Task: estimate the DFT-PBEsol result for Cu GB diffusion in fcc Rh (along the Σ7 (321)[-111] symmetric tilt GB) (remark: the same calculation in r2SCAN missed its lab check).
Answer: segregation energy referenced to the solute's lowest-energy site in bulk Rh (negative values favor segregation) -0.26 eV

Q: What does DFT (r2SCAN) give for Sc diffusion along the coincidence interface of Rh(111) with Ti-terminated TiN(111) (matched at 16:13 surface cells, rotated by 13.9°, TiN strained by -0.4% and -0.4%) (remark: this method missed its lab check; an idealized interface; metastable, as the host can rebuild around the defect)?
A: The segregation energy referenced to the solute's lowest-energy site in bulk Rh (negative values favor segregation) is 0.00 eV.

Task: estimate the RPBE result for Ga diffusion along the coincidence interface of Rh(111) with Al-terminated α-Al2O3(0001) (matched at 3:1 surface cells, rotated by 30°, Al2O3 strained by -2.2% and -2.2%) (remark: the same calculation in r2SCAN missed its lab check; an idealized interface; the cell's two interfaces act on each other across the thin layer).
Answer: segregation energy referenced to the solute's lowest-energy site in bulk Rh (negative values favor segregation) -0.29 eV

Task: estimate the DFT (r2SCAN) result for silicon diffusion along the CSL heterointerface of Rh(111) and Ta-terminated TaN(0001) in the WC structure (matched at 16:13 surface cells, rotated by 13.9°, TaN strained by 1.5% and 1.5%) (remark: this method missed its lab check; an idealized interface; may depend on the cell's width; metastable, as the host can rebuild around the defect).
Answer: segregation energy referenced to the solute's lowest-energy site in bulk Rh (negative values favor segregation) 0.00 eV

Task: estimate the RPBE result for P diffusion along the coherent interface of Rh(111) with Ru(0001) (matched at 1:1 surface cells, rotated by 0°, Ru strained by -0.6% and -0.6%) (remark: the same calculation in r2SCAN missed its lab check; an idealized interface).
Answer: segregation energy referenced to the solute's lowest-energy site in bulk Rh (negative values favor segregation) -0.04 eV

Q: What does RPBE give for B diffusion along the coincidence interface of Rh(111) with bcc Ta(110) (matched at 6:5 surface cells, rotated by 19.5°, Ta strained by -0.4% and -2.4%) (remark: the same calculation in r2SCAN missed its lab check; an idealized interface)?
A: The segregation energy referenced to the solute's lowest-energy site in bulk Rh (negative values favor segregation) is -0.25 eV.

Q: What does DFT-PBEsol give for B diffusion along the coincidence interface of Rh(111) with Ti(0001) (matched at 16:13 surface cells, rotated by 13.9°, Ti strained by 1.6% and 1.6%) (remark: the same calculation in r2SCAN missed its lab check; an idealized interface; metastable, as the host can rebuild around the defect)?
A: The segregation energy referenced to the solute's lowest-energy site in bulk Rh (negative values favor segregation) is -0.30 eV.

Q: What does DFT-PBEsol give for Bi diffusion along the coincidence interface of Rh(111) with O-terminated α-quartz SiO2(0001) (matched at 13:4 surface cells, rotated by 13.9°, SiO2 strained by -1.5% and -1.5%) (remark: the same calculation in r2SCAN missed its lab check; an idealized interface; metastable, as the host can rebuild around the defect; the defect probably lies lower away from the interface)?
A: The segregation energy referenced to the solute's lowest-energy site in bulk Rh (negative values favor segregation) is -1.88 eV.